DFT results

Within PET-MAD-S 1.6 (machine-learned potential), AgZrZn2 (P4/mmm) is found to have a compression modulus of 102 GPa.
Within hybrid DFT (HSE06), MgLaPd2Al (I-4m2) is found to have a compression modulus of 84 GPa.
Within DFT (LDA), BeAg2GeS4 (I-42m) is found to have a compression modulus of 82 GPa.
Within PET-MAD-S 1.6 (machine-learned potential), Sr3SeTe2 (P-3m1) is found to have a compression modulus of 38 GPa.
Hf4VRu (P4/mmm) was studied in SevenNet-0 (machine-learned potential) (remark: not the ground state), where its compression modulus equals 109 GPa.
Within DFT-PBEsol, LaIrSn3 (I4mm) is found to have a compression modulus of 89 GPa.
Within DFT-PBEsol, LiCNS (R3m) is found to have a compression modulus of 16 GPa.
Hf3C2N (I4/mmm) was studied in DFT (r2SCAN), where its compression modulus equals 267 GPa.